[r²SCAN+rVV10] shorted metal-ferroelectric-metal structure of Pca2_1 HfO2(111) with Ru(0001) as top and bottom electrodes, 6 cation planes thick, hcp Ru strained to fit the film, abrupt single-domain model, polarization counted from cubic fluorite, polarized from bottom to top, with one O vacancy just under cation plane 6 from the bottom (by its place in the cubic fluorite), on a site that is threefold in the bulk, one per 45 Å², neutral cell, planes counted from the interface that the polarization points away from (remark: not checked against measurements): defect-induced band shift relative to the Fermi level in cation plane 1 = -0.07 eV, defect-induced band shift relative to the Fermi level in cation plane 2 = -0.21 eV, defect-induced band shift relative to the Fermi level in cation plane 3 = -0.35 eV, defect-induced band shift relative to the Fermi level in cation plane 4 = -0.46 eV, defect-induced band shift relative to the Fermi level in cation plane 5 = -0.55 eV, defect-induced band shift relative to the Fermi level in cation plane 6 = 0.02 eV